Computed values

compound	system	theory	remark	result
non-crystalline Ga-Zn oxide of metal composition Ga:Zn = 5:1	Ga atom (bonded to 4 O; to 5 O without the defect; 2.28 Å from the defect) at an O vacancy holding one H (charge +1; as H on metal; the missing O was bonded to 3 Ga; nearest metals Ga at 1.7 Å, Ga at 2.3 Å, Ga at 2.5 Å, Ga at 2.9 Å and Ga at 3.3 Å)	HSE06 on r2SCAN geometries	such values missed their lab check; a learned potential made the glass	⁷¹Ga C_Q 26.1 MHz
P42/nmc tetragonal ZrO₂:(Al,Cl), Al on 6.25% of cation sites, Cl on 3.12% of anion sites	stress-free, Zr₃₀Al₂O₆₂Cl₂ SQS supercell, one configuration	r2SCAN+rVV10	-	effective coordination of Cl atoms 3.4; d_mean(Cl), bond length 2.514 angstrom